HSE06 on r2SCAN geometries gives a Zn atom (neighbours O at 1.84, 1.88 and 2.01 Å; nearest metal Ga at 3.13 Å; 2.01 Å from the defect) at an O vacancy (charge +1; the missing O was bonded to 1 In, 1 Ga and 1 Zn; nearest metals In at 2.0 Å, Zn at 2.0 Å, Ga at 2.6 Å, Ga at 3.2 Å and In at 3.8 Å) in amorphous InGaZnO4 (cooled at 3 K/ps) (remark: not checked against measurements; a learned potential made the glass; it may ionize in a larger cell; the isotropic part lacks core polarization; this form is never the stable one in HSE06) an isotropic part of the ⁶⁷Zn hyperfine interaction of 36.8 MHz, a smallest-magnitude principal value of the ⁶⁷Zn hyperfine tensor of 33.6 MHz, an intermediate-magnitude principal component of the zinc-67 hyperfine interaction of 35.6 MHz and a ⁶⁷Zn hyperfine coupling Azz (largest-magnitude principal value) of 41.1 MHz.